Formula  Case  Method  Remark  ΔEB(Zn 1s, initial state) with respect to the pristine-film Zn average [eV]  Zn 1s BE shift (initial state only, same atom, defective minus pristine) [eV]
amorphous In-Zn oxide (In:Zn = 1:2)  Zn atom (bonded to 4 O; 2.89 Å from the defect) at interstitial H (charge -1; as a hydroxyl; nearest metals Zn at 2.5 Å, Zn at 2.6 Å, Zn at 2.7 Å, Zn at 2.8 Å and Zn at 2.9 Å)  r2SCAN meta-GGA  not checked against measurements; a learned potential made the glass; it may ionize in a larger cell; metals trap two of the electrons, and in HSE06 such forms are almost never as stable as charge +1; includes a lasting rearrangement of the glass; without the cell's charged background, about 0.2 eV higher per unit of positive charge; with the core hole its sign may differ  -0.17  0.10
a-In-Zn-O (cation ratio In:Zn = 1:5)  Zn atom (bonded to 3 O and 1 H; to 4 O without the defect; 1.68 Å from the defect) at an O vacancy with one H 4.0 Å away (charge -1; as H on metal; the missing O was bonded to 4 Zn; the metals nearest to the vacant site are In at 1.9 Å, Zn at 2.0 Å, Zn at 2.0 Å, Zn at 2.0 Å and In at 3.2 Å)  r2SCAN meta-GGA  not checked against measurements; a learned potential made the glass; it may ionize in a larger cell; metals trap two of the electrons, and in HSE06 such forms are almost never as stable as charge +1; without the cell's charged background, about 0.2 eV higher per unit of positive charge; with the core hole its sign may differ  0.33  0.49
amorphous oxide with a metal composition of In:Ga:Zn = 5:1:6  Zn atom (bonded to 4 O; to 5 O without the defect; 2.46 Å from the defect) at an O vacancy (charge +2; the missing O was bonded to 2 In and 2 Zn; nearest metals In at 2.2 Å, Zn at 2.5 Å, Zn at 2.5 Å, Zn at 2.9 Å and Zn at 3.2 Å)  r2SCAN meta-GGA  not checked against measurements; a learned potential made the glass; includes a lasting rearrangement of the glass; without the cell's charged background, about 0.2 eV higher per unit of positive charge; with the core hole its sign may differ  -0.02  0.35
a-Ga-Zn-O (cation ratio Ga:Zn = 1:5)  Zn atom (bonded to 4 O; 3.04 Å from the defect) at an O vacancy holding two H (charge +2; as one H on metal and a hydroxyl; the missing O was bonded to 4 Zn; nearest metals Zn at 1.9 Å, Zn at 1.9 Å, Zn at 2.3 Å, Zn at 2.9 Å and Zn at 3.1 Å)  r2SCAN meta-GGA  not checked against measurements; a learned potential made the glass; without the cell's charged background, about 0.2 eV higher per unit of positive charge; with the core hole its sign may differ  0.52  -0.04
InGaZnO4 (amorphous, low density, 5.24 g/cm³)  Zn atom (bonded to 4 O; 2.49 Å from the defect) at interstitial H (charge -1; as a hydroxyl; nearest metals Zn at 2.5 Å, Zn at 2.6 Å, In at 2.8 Å, Ga at 2.9 Å and Zn at 3.1 Å)  r2SCAN meta-GGA  not checked against measurements; a learned potential made the glass; the structure isn't a minimum in HSE06; metals trap two of the electrons, and in HSE06 such forms are almost never as stable as charge +1; without the cell's charged background, about 0.2 eV higher per unit of positive charge; with the core hole its sign may differ  0.14  0.58
a-In-Zn-O (cation ratio In:Zn = 1:3)  Zn atom (bonded to 4 O; 2.87 Å from the defect) (the lower in shift of 2 such) at an O vacancy (charge +2; the missing O was bonded to 2 In and 2 Zn; nearest metals In at 2.4 Å, In at 2.5 Å, Zn at 2.5 Å, Zn at 2.9 Å and Zn at 2.9 Å)  r2SCAN meta-GGA  not checked against measurements; a learned potential made the glass; without the cell's charged background, about 0.2 eV higher per unit of positive charge; with the core hole its sign may differ  -0.07  0.03
a-Ga-Zn-O (cation ratio Ga:Zn = 1:2)  Zn atom (bonded to 4 O; 3.90 Å from the defect) at an O vacancy holding one H (charge +1; as H on metal; the missing O was bonded to 1 Ga and 3 Zn; nearest metals Zn at 1.7 Å, Zn at 2.3 Å, Zn at 2.5 Å, Zn at 2.6 Å and Ga at 3.3 Å)  r2SCAN meta-GGA  not checked against measurements; a learned potential made the glass; includes a lasting rearrangement of the glass; without the cell's charged background, about 0.2 eV higher per unit of positive charge; with the core hole its sign may differ  0.20  0.18
amorphous oxide with a metal composition of In:Ga:Zn = 1:1:4  Zn atom (bonded to 4 O; 3.85 Å from the defect) at interstitial H (charge -1; as a hydroxyl; nearest metals Zn at 2.5 Å, Zn at 2.5 Å, Zn at 2.5 Å, Zn at 2.8 Å and Ga at 3.2 Å)  r2SCAN meta-GGA  not checked against measurements; a learned potential made the glass; it may ionize in a larger cell; metals trap two of the electrons, and in HSE06 such forms are almost never as stable as charge +1; without the cell's charged background, about 0.2 eV higher per unit of positive charge; with the core hole its sign may differ  0.31  0.11
a-Ga-Zn-O (cation ratio Ga:Zn = 1:1)  Zn atom (neighbours O at 1.87, 1.92, 2.02 and 2.08 Å; nearest metal Zn at 2.69 Å; 2.59 Å from the defect) at interstitial H (charge +1; as a hydroxyl; nearest metals Zn at 2.3 Å, Zn at 2.4 Å, Zn at 2.4 Å, Zn at 2.6 Å and Ga at 3.6 Å)  r2SCAN meta-GGA  not checked against measurements; a learned potential made the glass; without the cell's charged background, about 0.2 eV higher per unit of positive charge; with the core hole its sign may differ  -0.02  0.30
a-Ga-Zn-O (cation ratio Ga:Zn = 2:1)  Zn atom (bonded to 4 O; 3.91 Å from the defect) at interstitial H (charge -1; as H on metal; nearest metals Ga at 1.6 Å, Ga at 2.0 Å, Ga at 2.5 Å, Ga at 3.1 Å and Zn at 3.4 Å)  r2SCAN meta-GGA  not checked against measurements; a learned potential made the glass; usually not the lowest form at this charge; without the cell's charged background, about 0.2 eV higher per unit of positive charge; with the core hole its sign may differ  -0.27  -0.06
amorphous oxide with a metal composition of In:Ga:Zn = 1:1:2  Zn atom (bonded to 4 O and 1 H; to 4 O without the defect; 2.18 Å from the defect) at interstitial H (charge -1; as H on metal; nearest metals Ga at 1.7 Å, Zn at 2.2 Å, In at 2.2 Å, Zn at 2.8 Å and In at 3.1 Å)  r2SCAN meta-GGA  not checked against measurements; a learned potential made the glass; usually not the lowest form at this charge; without the cell's charged background, about 0.2 eV higher per unit of positive charge; with the core hole its sign may differ  -0.01  0.16
amorphous oxide with a metal composition of In:Ga:Zn = 1:4:1  Zn atom (bonded to 4 O; 2.41 Å from the defect) at interstitial H (charge -1; as a hydroxyl; nearest metals Ga at 2.4 Å, Zn at 2.4 Å, Ga at 2.5 Å, Ga at 2.5 Å and In at 2.8 Å)  r2SCAN meta-GGA  not checked against measurements; a learned potential made the glass; metals trap two of the electrons, and in HSE06 such forms are almost never as stable as charge +1; without the cell's charged background, about 0.2 eV higher per unit of positive charge; with the core hole its sign may differ  -0.28  -0.17
a-In-Zn-O (cation ratio In:Zn = 5:1)  Zn atom (bonded to 5 O; to 4 O without the defect; 2.47 Å from the defect) at interstitial H (charge -1; as a hydroxyl; nearest metals In at 2.4 Å, Zn at 2.5 Å, In at 2.7 Å, In at 2.9 Å and In at 2.9 Å)  r2SCAN meta-GGA  not checked against measurements; a learned potential made the glass; it may ionize in a larger cell; metals trap two of the electrons, and in HSE06 such forms are almost never as stable as charge +1; without the cell's charged background, about 0.2 eV higher per unit of positive charge; with the core hole its sign may differ  -0.01  -0.04
amorphous oxide with a metal composition of In:Ga:Zn = 2:1:2  Zn atom (bonded to 4 O; 2.90 Å from the defect) at an O vacancy holding one H (charge +1; as H on metal; the missing O was bonded to 2 In and 1 Zn; nearest metals In at 2.0 Å, Zn at 2.1 Å, In at 2.1 Å, Zn at 2.9 Å and Ga at 3.6 Å)  r2SCAN meta-GGA  not checked against measurements; a learned potential made the glass; without the cell's charged background, about 0.2 eV higher per unit of positive charge; with the core hole its sign may differ  0.19  0.21
amorphous In-Ga-Zn oxide (In:Ga:Zn = 1:3:2)  Zn atom (bonded to 4 O; 3.30 Å from the defect) at an O vacancy (charge +2; the missing O was bonded to 1 In and 2 Ga; nearest metals In at 2.2 Å, Ga at 2.4 Å, Ga at 2.8 Å, Ga at 2.9 Å and Zn at 3.0 Å)  r2SCAN meta-GGA  not checked against measurements; a learned potential made the glass; without the cell's charged background, about 0.2 eV higher per unit of positive charge; with the core hole its sign may differ  -0.34  0.04
a-In-Zn-O (cation ratio In:Zn = 2:1)  Zn atom (bonded to 4 O and 1 H; to 4 O without the defect; 2.03 Å from the defect) at interstitial H (charge -1; as H on metal; nearest metals Zn at 2.0 Å, In at 2.0 Å, Zn at 2.0 Å, Zn at 2.3 Å and Zn at 3.1 Å)  r2SCAN meta-GGA  not checked against measurements; a learned potential made the glass; it may ionize in a larger cell; usually not the lowest form at this charge; without the cell's charged background, about 0.2 eV higher per unit of positive charge; with the core hole its sign may differ  0.09  -0.05
amorphous oxide with a metal composition of In:Ga:Zn = 5:1:3  Zn atom (bonded to 5 O; 3.98 Å from the defect) at an O vacancy (charge 0; the missing O was bonded to 2 In and 2 Zn; nearest metals Zn at 1.5 Å, In at 1.9 Å, In at 2.0 Å, Zn at 2.9 Å and Zn at 3.5 Å)  r2SCAN meta-GGA  not checked against measurements; a learned potential made the glass; the structure isn't a minimum in HSE06; with the core hole its sign may differ  -0.26  0.00
a-In-Zn-O (cation ratio In:Zn = 1:1)  Zn atom (neighbours O at 1.98, 1.99 and 2.08 Å; H at 1.62 Å; nearest metal Zn at 2.73 Å; 1.62 Å from the defect) at an O vacancy holding two H (charge 0; as two H on metals; the missing O was bonded to 2 In and 2 Zn; nearest metals Zn at 2.0 Å, In at 2.1 Å, Zn at 2.5 Å, In at 2.7 Å and In at 3.4 Å)  r2SCAN meta-GGA  not checked against measurements; a learned potential made the glass; the structure isn't a minimum in HSE06; with the core hole its sign may differ  0.51  0.49
amorphous In-Ga-Zn oxide (In:Ga:Zn = 1:3:6)  Zn atom (bonded to 4 O; 1.91 Å from the defect) at an O vacancy (charge +2; the missing O was bonded to 2 Ga and 1 Zn; nearest metals Ga at 1.8 Å, Zn at 1.9 Å, Ga at 2.7 Å, In at 3.1 Å and Zn at 3.1 Å)  r2SCAN meta-GGA  not checked against measurements; a learned potential made the glass; without the cell's charged background, about 0.2 eV higher per unit of positive charge; with the core hole its sign may differ  0.27  0.23
amorphous oxide with a metal composition of In:Ga:Zn = 3:1:2  Zn atom (bonded to 4 O; 3.82 Å from the defect) at an O vacancy with one H 2.8 Å away (charge -1; as H on metal; the missing O was bonded to 1 In, 1 Ga and 2 Zn; the metals nearest to the vacant site are Ga at 1.5 Å, In at 1.8 Å, Zn at 2.7 Å, Zn at 2.9 Å and Zn at 3.0 Å)  r2SCAN meta-GGA  not checked against measurements; a learned potential made the glass; it may ionize in a larger cell; metals trap two of the electrons, and in HSE06 such forms are almost never as stable as charge +1; without the cell's charged background, about 0.2 eV higher per unit of positive charge; with the core hole its sign may differ  0.40  0.10
amorphous oxide with a metal composition of In:Ga:Zn = 2:1:3  Zn atom (bonded to 4 O; 3.69 Å from the defect) at an O vacancy (charge 0; the missing O was bonded to 1 In and 3 Zn; nearest metals In at 1.4 Å, Zn at 1.9 Å, Zn at 2.0 Å, Zn at 2.2 Å and Zn at 3.2 Å)  r2SCAN meta-GGA  not checked against measurements; a learned potential made the glass; with the core hole its sign may differ  0.17  -0.30